DFT (r2SCAN) run on La2Ir intermetallic (space group Pnma) finished: small-sphere absorption in water over the 400–700 nm range = 14 μm²/μm³, small-sphere absorption in water over the 700–1350 nm range = 6.7 μm²/μm³